Computed values

We ran r2SCAN+rVV10 on ScSiBi4 (space group P-1) and found that its density is 8.45 g/cm³, its energy above competing phases is 94 meV/atom, its cohesive energy is 3.41 eV/atom and its states at Fermi level is 0.33 per eV per atom. We ran r2SCAN+rVV10 on Ni2SbP (space group Pmma) and found that its density is 7.72 g/cm³, its energy above competing phases is 78 meV/atom, its cohesive energy is 4.37 eV/atom and its states at Fermi level is 0.43 per eV per atom. When trigonal Sr4Ni3O9 (strontium nickel oxide) (space group #150) is calculated with r2SCAN+U, the density is 5.55 g/cm³ and the energy above competing phases is -5 meV/atom. We ran r2SCAN+rVV10 on ZrAu2AsP (space group Pmmn) and found that its density is 11.10 g/cm³, its energy above competing phases is 40 meV/atom, its cohesive energy is 4.64 eV/atom and its states at Fermi level is 0.30 per eV per atom. We ran r²SCAN on trigonal intermetallic VMn2 (space group #164) and found that its density is 6.40 g/cm³, its energy above competing phases is 75 meV/atom, its cohesive energy is 3.80 eV/atom and its states at Fermi level is 0.67 per eV per atom. When monoclinic RuSi2O6 (space group #4) is calculated with r²SCAN, the density is 3.75 g/cm³ and the cohesive energy is 5.95 eV/atom. We ran r²SCAN on hexagonal Ti4SiN3 (space group #194) and found that its density is 4.99 g/cm³, its energy above competing phases is 32 meV/atom, its cohesive energy is 6.34 eV/atom and its states at Fermi level is 0.45 per eV per atom. We ran r²SCAN on trigonal Ru7C (ruthenium carbide) (space group #164) and found that its density is 11.91 g/cm³, its energy above competing phases is 55 meV/atom and its cohesive energy is 6.41 eV/atom. We ran r²SCAN on trigonal Sc4ZrN2 (scandium zirconium nitride) (space group #156) and found that its density is 4.23 g/cm³, its energy above competing phases is 27 meV/atom, its cohesive energy is 5.72 eV/atom and its states at Fermi level is 0.46 per eV per atom. When monoclinic MnTc3O8 (manganese technetium oxide) (space group #12) is calculated with r²SCAN, the density is 6.24 g/cm³, the energy above competing phases is 4 meV/atom, the cohesive energy is 5.46 eV/atom and the states at Fermi level is 0.16 per eV per atom. When trigonal InWO (indium tungsten oxide) (space group #147) is calculated with r²SCAN, the density is 9.89 g/cm³, the energy above competing phases is 127 meV/atom, the cohesive energy is 5.33 eV/atom and the states at Fermi level is 0.35 per eV per atom. We ran r2SCAN+rVV10 on triclinic Mg2VSe4F (space group #2) and found that its density is 4.54 g/cm³, its energy above competing phases is 173 meV/atom and its cohesive energy is 3.97 eV/atom. When trigonal MnScAlSe4 (manganese scandium aluminum selenide) (space group #156) is calculated with r2SCAN+rVV10, the density is 4.34 g/cm³, the energy above competing phases is 73 meV/atom, the cohesive energy is 4.44 eV/atom and the states at Fermi level is 0.15 per eV per atom. We ran r²SCAN on Sr2Co2ScN3 (space group Cmcm) and found that its density is 4.69 g/cm³, its energy above competing phases is 167 meV/atom, its cohesive energy is 4.75 eV/atom and its states at Fermi level is 0.26 per eV per atom. When ThZr5Ni2 (space group P21/m) is calculated with r²SCAN, the density is 7.99 g/cm³, the energy above competing phases is 31 meV/atom, the cohesive energy is 5.66 eV/atom and the states at Fermi level is 1.00 per eV per atom. We ran r2SCAN+rVV10 on NiGaAlS4 (space group Imma) and found that its density is 3.87 g/cm³ and its cohesive energy is 4.34 eV/atom. We ran r²SCAN on orthorhombic YB (yttrium boride) (space group #63) and found that its density is 4.48 g/cm³, its cohesive energy is 5.61 eV/atom and its states at Fermi level is 0.604 per eV per atom. When monoclinic CaSi2Sb (space group #4) is calculated with r²SCAN, the density is 3.52 g/cm³, the energy above competing phases is 294 meV/atom and the cohesive energy is 3.75 eV/atom. We ran r2SCAN+rVV10 on cubic La3AlO (lanthanum aluminum oxide) (space group #221) and found that its density is 6.04 g/cm³, its energy above competing phases is -34 meV/atom, its cohesive energy is 5.34 eV/atom and its states at Fermi level is 0.48 per eV per atom. We ran r²SCAN on monoclinic Rh(BF4)F2 (space group #12) and found that its density is 3.74 g/cm³, its energy above competing phases is 38 meV/atom and its cohesive energy is 4.48 eV/atom. We ran r2SCAN+rVV10 on Au2Sc2SnS4 (space group Cm) and found that its density is 6.52 g/cm³, its energy above competing phases is 48 meV/atom, its cohesive energy is 4.83 eV/atom and its states at Fermi level is 0.08 per eV per atom. We ran r²SCAN on Ta2Si (space group I4/mcm) and found that its density is 13.49 g/cm³, its cohesive energy is 7.47 eV/atom and its states at Fermi level is 0.475 per eV per atom. In experiments on Ta2Si (I4/mcm), the density is 13.54 g/cm³ (tetragonal, theoretical density). When MnZrSe3 (space group P21/m) is calculated with r2SCAN+rVV10, the density is 5.59 g/cm³, the energy above competing phases is 57 meV/atom, the cohesive energy is 4.77 eV/atom and the states at Fermi level is 0.33 per eV per atom. We ran r²SCAN on SrCaCo4P4 (space group P4/mmm) and found that its density is 5.27 g/cm³, its energy above competing phases is 5 meV/atom, its cohesive energy is 4.48 eV/atom and its states at Fermi level is 0.46 per eV per atom. When hexagonal MgW2CoP4 (magnesium tungsten cobalt phosphide) (space group #187) is calculated with r2SCAN+rVV10, the density is 8.23 g/cm³, the energy above competing phases is 20 meV/atom, the cohesive energy is 5.26 eV/atom and the states at Fermi level is 0.23 per eV per atom. When monoclinic NiZnAsBr (space group #6) is calculated with r2SCAN+rVV10, the density is 5.86 g/cm³, the energy above competing phases is 38 meV/atom, the cohesive energy is 3.30 eV/atom and the states at Fermi level is 0.24 per eV per atom. We ran r²SCAN on rhombohedral intermetallic CaSn6 (space group #166) and found that its density is 5.27 g/cm³, its energy above competing phases is 48 meV/atom, its cohesive energy is 3.28 eV/atom and its states at Fermi level is 0.05 per eV per atom. When hexagonal Rh2Si2Se (space group #194) is calculated with r2SCAN+rVV10, the density is 7.09 g/cm³, the energy above competing phases is 163 meV/atom, the cohesive energy is 5.38 eV/atom and the states at Fermi level is 0.11 per eV per atom. When monoclinic Co2NbMoS6 (cobalt niobium molybdenum sulfide) (space group #12) is calculated with r2SCAN+rVV10, the density is 5.07 g/cm³, the energy above competing phases is 28 meV/atom, the cohesive energy is 5.00 eV/atom and the states at Fermi level is 0.20 per eV per atom. We ran r²SCAN on tetragonal CoPaO4 (cobalt protactinium oxide) (space group #141) and found that its density is 7.37 g/cm³ and its cohesive energy is 6.43 eV/atom. We ran r2SCAN+U on triclinic TlNiInI6 (thallium nickel indium iodide) (space group #2) and found that its density is 4.51 g/cm³ and its energy above competing phases is 28 meV/atom. We ran r2SCAN+rVV10 on tetragonal InReS3 (indium rhenium sulfide) (space group #119) and found that its density is 5.93 g/cm³, its energy above competing phases is 138 meV/atom and its cohesive energy is 4.52 eV/atom.